First-principles data

| Crystal | Symmetry | System | Method | Result | observed |
|---|---|---|---|---|---|
| GaSb | I-4m2 | -2.25% uniaxial strain along [110], other dimensions held | GGA-PBEsol | lowest Γ-point phonon frequency excluding acoustic modes (imaginary reported as negative) 55.80 1/cm | - |
| tetragonal AlGa2P3 | I-4m2, No. 119 | - | GGA-PBE | lowest Γ-point phonon frequency excluding acoustic modes (imaginary reported as negative) 96.42 1/cm; mean electronic dielectric constant ε∞ 9.734; orientationally averaged refractive index in the long-wavelength limit 3.120 | - |
| tetragonal CaLi4Se2I2 | P4/mmm, No. 123 | - | GGA-PBEsol | lowest Γ-point phonon frequency excluding acoustic modes (imaginary reported as negative) 33.74 1/cm; mean electronic dielectric constant ε∞ 4.210; orientationally averaged refractive index in the long-wavelength limit 2.052; linear birefringence (e-ray index minus o-ray index) 0.046 | - |
| orthorhombic ordered Sn0.25Si0.75 | Fmm2, No. 42 | [001] axis strained uniaxially by +2% | GGA-PBEsol | lowest Γ-point phonon frequency excluding acoustic modes (imaginary reported as negative) 90.32 1/cm | - |
| wurtzite CdS | - | under +2.25% shear between [0001] and [1-100] | CHGNet 0.3.0 (machine-learned potential) | lowest Γ-point phonon frequency excluding acoustic modes (imaginary reported as negative) 37.64 1/cm | - |
| monoclinic SiO2 | C2, No. 5 | - | GGA-PBE | lowest Γ-point phonon frequency excluding acoustic modes (imaginary reported as negative) 52.75 1/cm; mean electronic dielectric constant ε∞ 2.041; orientationally averaged refractive index in the long-wavelength limit 1.429 | SiO2 (phase not stated): electronic permittivity 2.3 (square of refractive index); SiO2 (quartz, P3121): refractive index 1.54 (natural) |
| monoclinic NiPdPt2Si4 | Pm, No. 6 | - | SevenNet-0 (machine-learned potential) | lowest Γ-point phonon frequency excluding acoustic modes (imaginary reported as negative) 60.10 1/cm | - |
| monoclinic Ta2Nb4C3 | C2/m, No. 12 | - | PET-OMAD-S (machine-learned potential) | lowest Γ-point phonon frequency excluding acoustic modes (imaginary reported as negative) 118.5 1/cm | - |
| CdF2 | - | two-dimensional crystal | PET-MAD-S 1.6 (machine-learned potential) | lowest Γ-point phonon frequency excluding acoustic modes (imaginary reported as negative) 239.7 1/cm | - |
| trigonal CdMgPI | P3m1, No. 156 | biaxially strained by -1% in the (0001) plane | PBEsol+D3(BJ) | lowest Γ-point phonon frequency excluding acoustic modes (imaginary reported as negative) 33.02 1/cm | - |
| trigonal ordered In0.25Ga0.75S | P3m1, No. 156 | - | PBE+D3(BJ) | lowest Γ-point phonon frequency excluding acoustic modes (imaginary reported as negative) 22.17 1/cm | - |
| K2Ca2AsBi | P4mm | - | MACE-MPA-0 (machine-learned potential) | lowest Γ-point phonon frequency excluding acoustic modes (imaginary reported as negative) 57.87 1/cm | - |